Q: What does harmonic transition-state theory on r2SCAN+rVV10//rev-vdW-DF2 give for Al(CH$_{3}$)BrCl(ads) → Al(CH$_{3}$)Cl(ads) + Br(ads) on Al-terminated D023-ZrAl$_{3}$(110) (remark: the same calculation in rev-vdW-DF2 missed its lab check on barriers)?
A: The log₁₀ of the forward rate constant k$_{f}$ (s⁻¹) at 200 °C is 11.7, the log₁₀ of the forward rate constant k$_{f}$ (s⁻¹) at 300 °C is 11.9, the log₁₀ of the forward rate constant k$_{f}$ (s⁻¹) at 400 °C is 12.0, the log10 of the backward rate constant in site⁻¹ s⁻¹ at 300 °C and unit coverages is 11.1 and the log10 of the reactive sticking coefficient at 300 °C is 0.0.

Task: estimate the PBEsol result for the band of the in-plane vibration of H bonded to three Mo (the highest in wavenumber of 3 such; 2 modes per cell) at the reacting site after the step SiH2* → SiH* + H* (earlier: SiH4 dissociates at its bond to H, then the fragment gives H to the face) on bare Mo(110) (1.1 nm² cell) (remark: not checked against measurements; the product may have lower forms).
Answer: infrared band strength per cell for out-of-plane polarisation 0.3 km/mol

Task: estimate the HSE06 ΔSCF on r2SCAN+rVV10 geometries result for a C atom (bonded to H, 2 C and Pt, and to Al of the surface) of intact adsorbed Pt(MeCp)Me3 on amorphous Al$_{2}$O$_{3}$ bearing 7.2 fluorine atoms per square nanometer (surface coverage 0.90 nm⁻²) (remark: not checked against measurements; one small patch, and a learned potential made the glass; the surface is metastable, as it has a lower form).
Answer: core-level C 1s binding-energy shift (relative to C bonded to H, 2 C and Pt in gaseous Pt(MeCp)Me3, 1.43, 1.43 and 2.33 Å from its heavy neighbours) 0.81 eV

Q: What does r2SCAN + T-matrix give for a Ga$_{\mathrm{Si}}$ center in 3C-silicon carbide (in the q = -1 charge state) (remark: not checked against measurements; the defect's scattering is probably a little low; a charged defect's resonance can depend on the cell's size)?
A: The first (lowest) phonon-scattering resonance frequency, from phase shifts, whether sharp or broad is 6.1 THz.

Task: estimate the HSE06 on r2SCAN geometries result for an O atom (bonded to 3 In and 1 Ga at 1.88 to 2.61 Å) in a-In–Ga–Zn–O with cation ratio In:Ga:Zn = 4:1:1 (undefected host, quenched structure no. 6) (remark: such values missed their lab check; a learned potential made the glass; the sign means little, as η is near 1).
Answer: NQCC C_Q for ¹⁷O 2.09 MHz

Q: What does ωB97M-V//r2SCAN+rVV10 give for the etch reaction MgF2(s) + en(g) → MgF2(en)(g) (en = ethylenediamine) of bulk solid MgF$_{2}$ (P42/mnm) (remark: only r2SCAN+rVV10 has a lab check's verdict)?
A: The net reaction energy per atom removed is 2.11 eV.

Task: estimate the rev-vdW-DF2 result for an ordered monolayer of the sulfonic acid C6H6O3S (R-SO3H → RSO3* + ½ H2, R = phenyl) on clean Ru(0001) single-crystal surface (grafting density 3.97 molecules/nm², 2 per simulation cell) (remark: this kind of calculation missed its lab check).
Answer: monolayer thickness (top atom of the uncoated surface to top atom of the molecules, excluding H) 7.2 Å

Task: estimate the r2SCAN result for mode I cleavage on (110) in scandium nitride (Fm$\bar{3}$m, cubic) (cleavage across an interplanar gap of 1.59 Å, exposing Sc and N atoms on each side).
Answer: energy per unit area to pull the two half-crystals rigidly apart by 1.4 Å 4.570 J/m², energy per unit area to pull the two half-crystals rigidly apart by 1.9 Å 5.535 J/m², energy per unit area to pull the two half-crystals rigidly apart by 2.6 Å 6.213 J/m², energy per unit area to pull the two half-crystals rigidly apart by 3.6 Å 6.553 J/m² and unrelaxed cleavage energy at full separation 6.676 J/m²